DFT results

Sr2NiRhO6 [P2_1/c, No. 14] was studied in r2SCAN+U, where its CBM effective mass equals 3.40 m_0.
Within r2SCAN+rVV10, La6CoPt2Br3 [C2/m] is found to have a magnetization of 0.015 T and a spin polarization ratio at the Fermi level of 0.0 %.
Within DFT-r2SCAN, Rh5Ir2Zn [I4/mmm, No. 139] is found to have a Rh 4d contribution to N(E_F) in states per eV per Rh atom of 1.05, an Ir 5d contribution to N(E_F) in states per eV per Ir atom of 1.27 and a Zn 3d contribution to N(E_F) in states per eV per Zn atom of 0.033.
ErAcO3 [Pnma, No. 62] was studied in DFT-r2SCAN, where its CBM effective mass equals 0.36 m_0.
Within DFT-r2SCAN, ScZrPd2 [Cmcm, No. 63] is found to have an average Bader volume per Sc atom of 10.7 Å3, an average Bader volume per Zr atom of 14.9 Å3 and an average Bader volume per Pd atom of 24.1 Å3.
MnGa2TeO8 [Cmmm, No. 65] was studied in r2SCAN+U shifted to the HSE06 gap, where its energy at which direct absorption first reaches 1 per micrometre equals 3.47 eV, its calculated onset–gap separation (E_onset − E_gap) equals 0.50 eV, its energy at which direct absorption first reaches 10 per micrometre equals 4.13 eV, its α_direct at λ = 589 nm equals 0.00 per μm and its η_max of an ideal 0.5 μm thick solar cell (direct transitions only) equals 2.1 %.
AuO [P2_1/c, No. 14] was studied in r2SCAN+rVV10, where its valence-band density-of-states effective mass equals 1.0 m_0, its N_V (300 K) equals 2.6e+19 per cm³ and its valence-band separation E_v1 − E_v2 equals 0.50 eV.
Within DFT-r2SCAN, Ba6AmO8 [Fm-3m, No. 225] is found to have an Am spin moment magnitude (with SOC) of 4.42 μ_B and a total spin magnetization with SOC of 4.84 μB per formula unit.
Sr2Pt6BAs [I4mm, No. 107] was studied in DFT-r2SCAN, where its EFG V_zz (Sr) equals -1.13 ×10²¹ V/m², its asymmetry parameter η of the Sr EFG tensor equals 0.10, its magnitude of C_Q(Sr) equals 8.30 MHz, its highest-frequency Sr NQR line equals 1.38 MHz, its EFG V_zz (B) equals -0.84 ×10²¹ V/m² and its asymmetry parameter η of the B EFG tensor equals 0.00.
The 57Fe Mössbauer spectrum of Ba2Ac2Fe4O11 [Cmmm, No. 65] was studied in DFT-r2SCAN, where its average Mössbauer isomer shift with respect to α-iron equals 0.46 mm/s.
Within DFT-r2SCAN, La4NiGa3 [Pmm2] is found to have a real part of the dielectric constant at a wavelength of 633 nm of -1.7 and an imaginary part of the relative permittivity at 633 nm of 24.
NiRuAs4 [P2/m, No. 10] was studied in DFT-r2SCAN, where its Ni 3d PDOS per atom integrated over occupied states equals 8.7, its occupied Ni 3d band centre relative to E_F equals -2.95 eV, its Ru 4d PDOS per atom integrated over occupied states equals 7.3, its occupied Ru 4d band centre relative to E_F equals -2.94 eV, its As 4s PDOS per atom integrated over occupied states equals 1.7 and its occupied As 4s band centre relative to E_F equals -11.48 eV.
Within DFT-r2SCAN, Sc6Pd5Ge [P2/m, No. 10] is found to have a formation energy of -0.89 eV per atom.
BaSr3As3 [P213] was studied in r2SCAN+rVV10, where its Ba 5d contribution to N(E_F) in states per eV per Ba atom equals 0.28, its Sr 4d contribution to N(E_F) in states per eV per Sr atom equals 0.34, its As 4s contribution to N(E_F) in states per eV per As atom equals 0.008 and its As 4p contribution to N(E_F) in states per eV per As atom equals 1.79.
ThGeS [I4/mmm, No. 139] was studied in DFT-r2SCAN (remark: metallic, and in good metals electrons carry most of the heat), where its Pugh's ratio B/G equals 1.69, its speed of longitudinal sound waves equals 4.77 km s⁻¹, its transverse acoustic velocity equals 2.74 km s⁻¹, its average acoustic velocity equals 3.04 km s⁻¹, its Debye temp. equals 321 K and its theoretical minimum κ_L equals 0.72 W/(m K).
HoCrB4 [Pbam, No. 55] was studied in DFT-r2SCAN, where its unscreened plasma frequency equals 0.76 eV, its root-mean-square Fermi velocity equals 2.41 ×10⁵ m/s, its ρ·λ equals 216 ×10⁻¹⁶ Ω m², its minimum unscreened plasma frequency equals 0.63 eV, its plasma frequency along the direction where it is highest equals 0.81 eV and its resistivity–mean free path product along the best axis equals 184 ×10⁻¹⁶ Ω m².